According to r2SCAN+rVV10, tetragonal WB (biaxially strained by +1% in the (110) plane) has an electronic density of states near the Fermi level (within about 0.2 eV) of 0.288 states/eV per atom. At the PBEsol level, CdZn₇ in No. 225 shows an electronic density of states near the Fermi level (within about 0.2 eV) of 0.316 states/eV per atom. At the BEEF-vdW level, Ti₃STe₅ in No. 156 (+3% biaxial strain parallel to (0001), zero out-of-plane strain) shows an electronic density of states near the Fermi level (within about 0.2 eV) of 0.539 states/eV per atom. At the r2SCAN+rVV10 level, HfPt2P2 in P-3m1 shows an electronic density of states near the Fermi level (within about 0.2 eV) of 0.442 states/eV per atom. At the r2SCAN level, TaSiC₂ in No. 115 shows an electronic density of states near the Fermi level (within about 0.2 eV) of 0.506 states/eV per atom and an average electron speed at the Fermi level of 4.167 10⁵ m/s. According to PBEsol+SOC, CeAuOS in No. 67 ([010]–[001] shear strain: +5.4%) has an electronic density of states near the Fermi level (within about 0.2 eV) of 1.724 states/eV per atom, a largest on-site spin moment of 0.642 μ_B and a max. abs. orbital moment on a single atom of 0.714 μ_B. According to HSE06, AgZnIn₂ in No. 166 (biaxially strained by +2.4% in the (0001) plane) (remark: doubtful: the k-mesh, or the interpolation on it, may be too coarse) has an electronic density of states near the Fermi level (within about 0.2 eV) of 0.292 states/eV per atom and an average electron speed at the Fermi level of 10.47 10⁵ m/s. At the r2SCAN-L level, ZrPt₈ in No. 139 shows an electronic density of states near the Fermi level (within about 0.2 eV) of 0.961 states/eV per atom. At the HSE06 level, PtPdGe₂ in No. 31 (+1.5% biaxial strain parallel to (001), zero out-of-plane strain) shows an electronic density of states near the Fermi level (within about 0.2 eV) of 0.238 states/eV per atom, an energy difference ΔE with respect to the unstrained lattice of 7.488 meV atom⁻¹ and an avg. in-plane stress (+ = tension) of 4.720 GPa. According to PBEsol, BaMn₂PSb in No. 107 has an electronic density of states near the Fermi level (within about 0.2 eV) of 0.726 states/eV per atom, a spin polarization around the Fermi energy of -21.94 %, a largest on-site spin moment of 1.805 μ_B, a MAE (positive for easy axis) of 0.179 meV atom⁻¹, a magnetocrystalline anisotropy energy per unit volume (positive values favor an easy axis) of 1.404 MJ/m³ and an orbital contribution to the magnetic moment of the most magnetic element of 0.036 μ_B. According to PBEsol, ZnPbTi4N2 in P-6m2 (+0.8% biaxial strain in the (0001) plane) has an electronic density of states near the Fermi level (within about 0.2 eV) of 0.591 states/eV per atom, an energy difference ΔE with respect to the unstrained lattice of 1.351 meV atom⁻¹ and an avg. in-plane stress (+ = tension) of 2.064 GPa. At the r2SCAN level, Pt2CoAl4 in P4/mmm shows an electronic density of states near the Fermi level (within about 0.2 eV) of 0.264 states/eV per atom, a spin polarization around the Fermi energy of 15.74 %, an isotropic shear modulus μ (Hill approximation) of 71.99 GPa, a polycrystalline Young's modulus (Hill) of 188.3 GPa, an elastic stiffness constant C11 of 282.7 GPa and an elastic stiffness constant C12 of 78.49 GPa. According to PBEsol+SOC, Rb2CuVCl6 in P-3m1 has an electronic density of states near the Fermi level (within about 0.2 eV) of 0.650 states/eV per atom, a largest on-site spin moment of 1.947 μ_B and a max. abs. orbital moment on a single atom of 0.065 μ_B. At the optB88-vdW level, Ti₃Cu in No. 221 (constrained to the Zr₃Cu lattice) shows an electronic density of states near the Fermi level (within about 0.2 eV) of 2.080 states/eV per atom, an average electron speed at the Fermi level of 1.486 10⁵ m/s and a largest on-site spin moment of 0.000 μ_B. At the PBEsol level, Pb₃Hg₂S₄Te in No. 160 (2 GPa) shows an electronic density of states near the Fermi level (within about 0.2 eV) of 0.104 states/eV per atom. At the HSE12 level, Sr₂RuS₄ in No. 139 (4 GPa) shows an electronic density of states near the Fermi level (within about 0.2 eV) of 0.197 states/eV per atom.